tetragonal ZrNi2Si2 (I4/mmm)
functional: LAK
remark: not checked against measurements
a-axis ρ₀λ figure of merit in the constant-mean-free-path approximation: 11.8 ×10⁻¹⁶ Ω m²
product of bulk resistivity and electron mean free path for current along c, with constant mean free path: 7.24 ×10⁻¹⁶ Ω m²
directionally averaged resistivity–mean free path product, constant-λ approximation: 9.76 ×10⁻¹⁶ Ω m²

BaNiO3-type BaTiSe3, r2SCAN structure
functional: HSE06
remark: without dispersion, so weakly bound layers or chains may lie too far apart; its Fermi surface is small, so slight doping could change this greatly; this method found a gap on its coarse mesh, which may be false
a-axis ρ₀λ figure of merit in the constant-mean-free-path approximation: 424 ×10⁻¹⁶ Ω m²
product of bulk resistivity and electron mean free path for current along c, with constant mean free path: 351 ×10⁻¹⁶ Ω m²
resistivity scaling figure of merit ρλ (constant-λ approximation, from orientation-averaged σ): 397 ×10⁻¹⁶ Ω m²

tetragonal Ta3B2 (P4/mbm), r2SCAN structure
functional: PBEsol
a-axis ρ₀λ figure of merit in the constant-mean-free-path approximation: 17.5 ×10⁻¹⁶ Ω m²
product of bulk resistivity and electron mean free path for current along c, with constant mean free path: 11.1 ×10⁻¹⁶ Ω m²
resistivity scaling figure of merit ρλ (constant-λ approximation, from orientation-averaged σ): 14.7 ×10⁻¹⁶ Ω m²

hexagonal SrPtSb (P-6m2), r2SCAN structure
functional: LAK
remark: without dispersion, so weakly bound layers or chains may lie too far apart
a-axis ρ₀λ figure of merit in the constant-mean-free-path approximation: 13.6 ×10⁻¹⁶ Ω m²
product of bulk resistivity and electron mean free path for current along c, with constant mean free path: 28.1 ×10⁻¹⁶ Ω m²
resistivity scaling figure of merit ρλ (constant-λ approximation, from orientation-averaged σ): 16.4 ×10⁻¹⁶ Ω m²

rhombohedral Y3Pd2 (R-3), r2SCAN structure
functional: PBEsol
remark: a lower, magnetic state may exist
a-axis ρ₀λ figure of merit in the constant-mean-free-path approximation: 29.6 ×10⁻¹⁶ Ω m²
product of bulk resistivity and electron mean free path for current along c, with constant mean free path: 22.1 ×10⁻¹⁶ Ω m²
resistivity scaling figure of merit ρλ (constant-λ approximation, from orientation-averaged σ): 26.6 ×10⁻¹⁶ Ω m²

orthorhombic YIrSi (Pnma), r2SCAN structure, axes b < a < c
functional: r2SCAN
a-axis ρ₀λ figure of merit in the constant-mean-free-path approximation: 38.6 ×10⁻¹⁶ Ω m²
ρλ along the b axis at constant λ: 21.1 ×10⁻¹⁶ Ω m²
product of bulk resistivity and electron mean free path for current along c, with constant mean free path: 30.7 ×10⁻¹⁶ Ω m²
resistivity scaling figure of merit ρλ (constant-λ approximation, from orientation-averaged σ): 28.3 ×10⁻¹⁶ Ω m²

MnP-type PtGe, r2SCAN structure, axes b < a < c
functional: HSE06
a-axis ρ₀λ figure of merit in the constant-mean-free-path approximation: 17.9 ×10⁻¹⁶ Ω m²
ρλ along the b axis at constant λ: 16.1 ×10⁻¹⁶ Ω m²
product of bulk resistivity and electron mean free path for current along c, with constant mean free path: 20.9 ×10⁻¹⁶ Ω m²
resistivity scaling figure of merit ρλ (constant-λ approximation, from orientation-averaged σ): 18.1 ×10⁻¹⁶ Ω m²

orthorhombic BaAl2Si2 (Pnma), r2SCAN structure, axes b < a < c
functional: r2SCAN
remark: its Fermi surface is small, so slight doping could change this greatly
a-axis ρ₀λ figure of merit in the constant-mean-free-path approximation: 216 ×10⁻¹⁶ Ω m²
ρλ along the b axis at constant λ: 110 ×10⁻¹⁶ Ω m²
product of bulk resistivity and electron mean free path for current along c, with constant mean free path: 420 ×10⁻¹⁶ Ω m²
resistivity scaling figure of merit ρλ (constant-λ approximation, from orientation-averaged σ): 186 ×10⁻¹⁶ Ω m²

rhombohedral Sr3Ag2 (R-3), r2SCAN structure
functional: HSE06
a-axis ρ₀λ figure of merit in the constant-mean-free-path approximation: 33.3 ×10⁻¹⁶ Ω m²
product of bulk resistivity and electron mean free path for current along c, with constant mean free path: 24.3 ×10⁻¹⁶ Ω m²
resistivity scaling figure of merit ρλ (constant-λ approximation, from orientation-averaged σ): 29.6 ×10⁻¹⁶ Ω m²

Li2LaTa2O7 (I4/mmm), r2SCAN structure
functional: PBEsol
a-axis ρ₀λ figure of merit in the constant-mean-free-path approximation: 26.3 ×10⁻¹⁶ Ω m²
product of bulk resistivity and electron mean free path for current along c, with constant mean free path: 7050 ×10⁻¹⁶ Ω m²
resistivity scaling figure of merit ρλ (constant-λ approximation, from orientation-averaged σ): 39.4 ×10⁻¹⁶ Ω m²

orthorhombic Pd3Bi (Pmma), r2SCAN structure, axes c < b < a
functional: LAK
a-axis ρ₀λ figure of merit in the constant-mean-free-path approximation: 20.2 ×10⁻¹⁶ Ω m²
ρλ along the b axis at constant λ: 24.4 ×10⁻¹⁶ Ω m²
product of bulk resistivity and electron mean free path for current along c, with constant mean free path: 14.3 ×10⁻¹⁶ Ω m²
resistivity scaling figure of merit ρλ (constant-λ approximation, from orientation-averaged σ): 18.7 ×10⁻¹⁶ Ω m²

delta-Ni3Sb, r2SCAN structure, axes a < c < b
functional: PBEsol
a-axis ρ₀λ figure of merit in the constant-mean-free-path approximation: 6.82 ×10⁻¹⁶ Ω m²
ρλ along the b axis at constant λ: 11.7 ×10⁻¹⁶ Ω m²
product of bulk resistivity and electron mean free path for current along c, with constant mean free path: 8.84 ×10⁻¹⁶ Ω m²
resistivity scaling figure of merit ρλ (constant-λ approximation, from orientation-averaged σ): 8.69 ×10⁻¹⁶ Ω m²